Calculated properties

hafnium tantalum oxide (HfTa2O6) [P42/mnm] was studied in DFT-r2SCAN, where its magnetic moment per atom equals 0.00 Bohr magnetons per atom.

Within DFT-r2SCAN, cubic La2O3 [Ia-3] is found to have a magnetic moment per atom of 0.00 Bohr magnetons per atom.

Within DFT-r2SCAN, iron oxide (Fe7O12) [Im-3] is found to have a magnetic moment per atom of 0.00 Bohr magnetons per atom.

PbTi2SnW2O12 [P1] was studied in DFT-r2SCAN, where its magnetic moment per atom equals 0.00 Bohr magnetons per atom.

zirconium nitride (Zr4N3) [P4/mmm] was studied in DFT-PBEsol, where its magnetic moment per atom equals 0.00 Bohr magnetons per atom.

Within DFT-r2SCAN, Zn2Al7Zr21N33 [Cm] is found to have a magnetic moment per atom of 0.00 Bohr magnetons per atom.

Within DFT-r2SCAN, AgSi2P3 [Cmc21] is found to have a magnetic moment per atom of 0.00 Bohr magnetons per atom.

Mg8Se2S13 [R3] was studied in DFT-HSE06, where its magnetic moment per atom equals 0.00 Bohr magnetons per atom.

the Th-Co-Bi compound ThCoBi [F-43m] was studied in DFT-r2SCAN, where its magnetic moment per atom equals 0.00 Bohr magnetons per atom.

strontium scandium arsenide (Sr3ScAs3) [Cmce] was studied in DFT-r2SCAN, where its magnetic moment per atom equals 0.00 Bohr magnetons per atom.

Within DFT-r2SCAN, Lu2Sc4SiS5 [Cm] is found to have a magnetic moment per atom of 0.00 Bohr magnetons per atom.

Within r²SCAN+U, WMo2O6 [P42nm] is found to have a magnetic moment per atom of 0.67 Bohr magnetons per atom.

Within DFT-r2SCAN, the Ti-Re-Os compound Ti4ReOs3 [Im-3m] is found to have a magnetic moment per atom of 0.00 Bohr magnetons per atom.

potassium cobalt manganese oxide (KCoMn2O6) [P-1] was studied in r²SCAN+U, where its magnetic moment per atom equals 0.00 Bohr magnetons per atom.

Within DFT (LDA), TlPb [P63/mmc] is found to have a magnetic moment per atom of 0.00 Bohr magnetons per atom.

Within r²SCAN+U, lanthanum molybdenum oxide (La7Mo7O30) [R3] (remark: the magnetic order is undecided) is found to have a magnetic moment per atom of 0.07 Bohr magnetons per atom.

magnesium beryllium nitride (Mg2BeN2) [I4/mmm] was studied in DFT-r2SCAN, where its magnetic moment per atom equals 0.00 Bohr magnetons per atom.

Within r²SCANh, Cs2Hf3Ge3TeO16 [Cm] is found to have a magnetic moment per atom of 0.00 Bohr magnetons per atom.

Within DFT-r2SCAN, Ag2GaBO4 [I-4] is found to have a magnetic moment per atom of 0.00 Bohr magnetons per atom.

LaLuTi2O7 [P21] was studied in r²SCAN+U, where its magnetic moment per atom equals 0.00 Bohr magnetons per atom.

Within DFT-r2SCAN, the Zr-Ti-Tc compound Zr5Ti3Tc [R3] is found to have a magnetic moment per atom of 0.00 Bohr magnetons per atom.

zirconium titanium vanadium oxide (ZrTiV2O6) [R3] was studied in r²SCAN+U, where its magnetic moment per atom equals 0.00 Bohr magnetons per atom.

thorium lead antimonide (ThPbSb) [P4/nmm] was studied in r²SCAN+rVV10, where its magnetic moment per atom equals 0.00 Bohr magnetons per atom.

Within DFT-r2SCAN, PbW2Re2O12 [Fmmm] is found to have a magnetic moment per atom of 0.00 Bohr magnetons per atom.

Within DFT-r2SCAN, rhenium carbide (Re9C) [P-6m2] is found to have a magnetic moment per atom of 0.00 Bohr magnetons per atom.

K2HgTe [Fm-3m] was studied in r²SCAN+rVV10, where its magnetic moment per atom equals 0.00 Bohr magnetons per atom.

Within DFT-r2SCAN, ordered In0.5Ga0.5N [I-42d] is found to have a magnetic moment per atom of 0.00 Bohr magnetons per atom.

VOF [Pnma] was studied in r²SCAN+U, where its magnetic moment per atom equals 0.67 Bohr magnetons per atom.

Cu2SeS [P-4m2] was studied in DFT-r2SCAN, where its magnetic moment per atom equals 0.00 Bohr magnetons per atom.

Within r²SCAN+U, BaCoTeO6 [P312] is found to have a magnetic moment per atom of 0.00 Bohr magnetons per atom.

Within DFT-r2SCAN, P2O5 [P4122] is found to have a magnetic moment per atom of 0.00 Bohr magnetons per atom.

copper beryllium telluride (Cu2Be13Te14) [R3m] was studied in r²SCAN+rVV10, where its magnetic moment per atom equals 0.00 Bohr magnetons per atom.